Simulation summary

Formula; Case; Functional; Remark; Standard deviation of the whole ESR pattern from In, Ga and H hyperfine splittings [mT]; Standard deviation of the whole ESR pattern from In, Ga and H hyperfine splittings (without the nucleus that adds most) [mT]; Participation ratio of the spin (as a share of a cell of about 160 atoms)
Ga-Zn-O in the amorphous phase (Ga:Zn at. ratio 1:2); "O vacancy holding one H (charge 0; as H on metal; the missing O was bonded to 4 Zn; nearest metals Zn at 1.5 Å, Zn at 1.6 Å, Zn at 1.8 Å, Zn at 2.4 Å and Zn at 3.5 Å)"; LAK on r²SCAN geometries; "not checked against measurements; a learned potential made the glass; this form is never the stable one in HSE06"; 4.9; 1.4; 0.051